Calculated properties

Q: What does r²SCAN+U give for ScPuO4 (R-3m, no. 166)?
A: The electrons per atom (filled shells, Sc 3d) is 1.1, the band centre from the valence band top (filled shells, Sc 3d) is -2.96 eV, the electrons per atom (filled shells, Pu 6d) is 1.4, the band centre from the valence band top (filled shells, Pu 6d) is -3.88 eV, the electrons per atom (filled shells, Pu 5f) is 4.7 and the band centre from the valence band top (filled shells, Pu 5f) is -1.47 eV.

Task: estimate the r2SCAN result for Ca2Ag3InAl4 (P-4m2).
Answer: electrons per atom (filled shells, Ag 4d) 9.7, band centre from the Fermi level (filled shells, Ag 4d) -5.59 eV, electrons per atom (filled shells, In 5s) 1.1, band centre from the Fermi level (filled shells, In 5s) -6.28 eV, electrons per atom (filled shells, In 5p) 2.5 and band centre from the Fermi level (filled shells, In 5p) -3.22 eV

Q: What does r2SCAN give for Ce4RuPt3 (Pmm2, no. 25)?
A: The electrons per atom (filled shells, Ce 5d) is 2.2, the band centre from the Fermi level (filled shells, Ce 5d) is -2.61 eV, the electrons per atom (filled shells, Ce 4f) is 1.1, the band centre from the Fermi level (filled shells, Ce 4f) is -0.75 eV, the electrons per atom (filled shells, Ru 4d) is 7.2 and the band centre from the Fermi level (filled shells, Ru 4d) is -2.45 eV.

Q: What does r²SCAN+rVV10 give for C8H10O4 (P-1, no. 2)?
A: The electrons per atom (filled shells, C 2p) is 2.6, the band centre from the valence band top (filled shells, C 2p) is -4.62 eV, the electrons per atom (filled shells, H 1s) is 0.7, the band centre from the valence band top (filled shells, H 1s) is -4.86 eV, the electrons per atom (filled shells, O 2p) is 4.4 and the band centre from the valence band top (filled shells, O 2p) is -3.35 eV.

Task: estimate the r2SCAN result for Nb2RhTe4 (C2/m, no. 12).
Answer: electrons per atom (filled shells, Te 5p) 4.1 and band centre from the Fermi level (filled shells, Te 5p) -3.79 eV

Q: What does r2SCAN give for Mg5Zn24 (I-43m, no. 217)?
A: The electrons per atom (filled shells, Zn 3d) is 10 and the band centre from the Fermi level (filled shells, Zn 3d) is -7.79 eV.

Task: estimate the r²SCAN+rVV10 result for C20H12Cd3N2O12 (P-1, no. 2).
Answer: electrons per atom (filled shells, C 2p) 2.5, band centre from the valence band top (filled shells, C 2p) -5.31 eV, electrons per atom (filled shells, O 2p) 4.8 and band centre from the valence band top (filled shells, O 2p) -3.68 eV

Task: estimate the r²SCAN+U result for Mn(PO4)F (P-1, no. 2).
Answer: electrons per atom (filled shells, Mn 3d) 4.7, band centre from the valence band top (filled shells, Mn 3d) -4.49 eV, electrons per atom (filled shells, P 3p) 1.0, band centre from the valence band top (filled shells, P 3p) -5.12 eV, electrons per atom (filled shells, O 2p) 5.0 and band centre from the valence band top (filled shells, O 2p) -2.87 eV

Q: What does r2SCAN give for TbPd2Ge (Pnma, no. 62)?
A: The electrons per atom (filled shells, Tb 5d) is 2.0, the band centre from the Fermi level (filled shells, Tb 5d) is -2.85 eV, the electrons per atom (filled shells, Pd 4d) is 9.3, the band centre from the Fermi level (filled shells, Pd 4d) is -3.55 eV, the electrons per atom (filled shells, Ge 4s) is 1.3 and the band centre from the Fermi level (filled shells, Ge 4s) is -9.45 eV.

Q: What does r2SCAN give for Li4BiCuO6 (C2)?
A: The electrons per atom (filled shells, Bi 6s) is 1.0, the band centre from the valence band top (filled shells, Bi 6s) is -8.78 eV, the electrons per atom (filled shells, Bi 6p) is 1.1, the band centre from the valence band top (filled shells, Bi 6p) is -4.21 eV, the electrons per atom (filled shells, Cu 3d) is 8.9 and the band centre from the valence band top (filled shells, Cu 3d) is -3.34 eV.

Task: estimate the r2SCAN result for LaTiS3 (Pnma).
Answer: electrons per atom (filled shells, La 5d) 1.8, electrons per atom (filled shells, La 4f) 0.2, band centre from the valence band top (filled shells, La 4f) -2.70 eV, electrons per atom (filled shells, Ti 3d) 2.7, band centre from the valence band top (filled shells, Ti 3d) -2.82 eV and electrons per atom (filled shells, S 3p) 4.6

Q: What does r2SCAN give for BaPd2InSb (P4/nmm, no. 129)?
A: The electrons per atom (filled shells, Ba 5p) is 6.0, the band centre from the Fermi level (filled shells, Ba 5p) is -13.43 eV, the electrons per atom (filled shells, Pd 4d) is 9.4, the band centre from the Fermi level (filled shells, Pd 4d) is -2.97 eV, the electrons per atom (filled shells, In 5s) is 1.3 and the band centre from the Fermi level (filled shells, In 5s) is -5.42 eV.

Task: estimate the r²SCAN+rVV10 result for C10H14AuF3N5O2P (P-1, no. 2).
Answer: electrons per atom (filled shells, F 2p) 5.1 and band centre from the valence band top (filled shells, F 2p) -6.45 eV

Q: What does r2SCAN give for Ca4MgRu (C2/c, no. 15)?
A: The electrons per atom (filled shells, Ru 4d) is 8.1 and the band centre from the Fermi level (filled shells, Ru 4d) is -1.52 eV.

Task: estimate the r2SCAN result for Rb2KTlF4 (P2/m, no. 10).
Answer: electrons per atom (filled shells, Rb 4p) 6.0, band centre from the valence band top (filled shells, Rb 4p) -8.86 eV, electrons per atom (filled shells, K 3p) 6.0, band centre from the valence band top (filled shells, K 3p) -11.42 eV, electrons per atom (filled shells, Tl 6s) 1.8 and band centre from the valence band top (filled shells, Tl 6s) -2.61 eV

Task: estimate the r2SCAN result for SrPdGa2Ge (Imm2, no. 44).
Answer: electrons per atom (filled shells, Pd 4d) 9.4, band centre from the Fermi level (filled shells, Pd 4d) -3.12 eV, electrons per atom (filled shells, Ga 4s) 1.1, band centre from the Fermi level (filled shells, Ga 4s) -6.80 eV, electrons per atom (filled shells, Ga 4p) 2.3 and band centre from the Fermi level (filled shells, Ga 4p) -3.32 eV

Q: What does r2SCAN give for Ti10CoSnSb4 (I422, no. 97)?
A: The electrons per atom (filled shells, Ti 3d) is 3.0, the band centre from the Fermi level (filled shells, Ti 3d) is -1.39 eV, the electrons per atom (filled shells, Co 3d) is 7.7, the band centre from the Fermi level (filled shells, Co 3d) is -2.30 eV, the electrons per atom (filled shells, Sn 5s) is 1.4 and the band centre from the Fermi level (filled shells, Sn 5s) is -8.45 eV.

Q: What does r2SCAN give for Mg3RhAl3Ge2 (P-62m, no. 189)?
A: The electrons per atom (filled shells, Rh 4d) is 8.7, the band centre from the Fermi level (filled shells, Rh 4d) is -2.78 eV, the electrons per atom (filled shells, Al 3p) is 2.4, the band centre from the Fermi level (filled shells, Al 3p) is -3.80 eV, the electrons per atom (filled shells, Ge 4s) is 1.5 and the band centre from the Fermi level (filled shells, Ge 4s) is -8.58 eV.

Q: What does r²SCAN+rVV10 give for BaCuScTe2Se (Cmcm)?
A: The electrons per atom (filled shells, Te 5s) is 1.8, the band centre from the valence band top (filled shells, Te 5s) is -11.06 eV, the electrons per atom (filled shells, Te 5p) is 5.0, the band centre from the valence band top (filled shells, Te 5p) is -2.64 eV, the electrons per atom (filled shells, Se 4p) is 5.0 and the band centre from the valence band top (filled shells, Se 4p) is -3.47 eV.

Q: What does r²SCAN+U give for Tl2BaNp3O12 (C2/m, no. 12)?
A: The electrons per atom (filled shells, Tl 6s) is 1.9, the band centre from the valence band top (filled shells, Tl 6s) is -2.99 eV, the electrons per atom (filled shells, Tl 6p) is 0.4, the band centre from the valence band top (filled shells, Tl 6p) is -2.80 eV, the electrons per atom (filled shells, Ba 5p) is 5.9 and the band centre from the valence band top (filled shells, Ba 5p) is -10.88 eV.

Q: What does r2SCAN give for NpAm2N4 (Pbam, no. 55)?
A: The electrons per atom (filled shells, Np 6d) is 1.8, the band centre from the Fermi level (filled shells, Np 6d) is -3.54 eV, the electrons per atom (filled shells, Np 5f) is 3.8, the band centre from the Fermi level (filled shells, Np 5f) is -1.57 eV, the electrons per atom (filled shells, Am 6d) is 1.4 and the band centre from the Fermi level (filled shells, Am 6d) is -3.12 eV.

Task: estimate the r2SCAN result for Ag2AuGa8 (C2/m).
Answer: electrons per atom (filled shells, Ga 4p) 2.0 and band centre from the Fermi level (filled shells, Ga 4p) -4.03 eV

Q: What does r2SCAN give for La5Pt2Si2 (Cmce)?
A: The electrons per atom (filled shells, La 5d) is 2.1, the band centre from the Fermi level (filled shells, La 5d) is -2.13 eV, the electrons per atom (filled shells, La 4f) is 0.2, the band centre from the Fermi level (filled shells, La 4f) is -1.89 eV, the electrons per atom (filled shells, Pt 5d) is 8.9 and the band centre from the Fermi level (filled shells, Pt 5d) is -3.45 eV.

Task: estimate the r2SCAN result for Ca8CuGa2 (C2/m).
Answer: electrons per atom (filled shells, Cu 3d) 9.9, band centre from the Fermi level (filled shells, Cu 3d) -2.64 eV, electrons per atom (filled shells, Ga 4s) 1.7, band centre from the Fermi level (filled shells, Ga 4s) -5.68 eV, electrons per atom (filled shells, Ga 4p) 3.8 and band centre from the Fermi level (filled shells, Ga 4p) -1.07 eV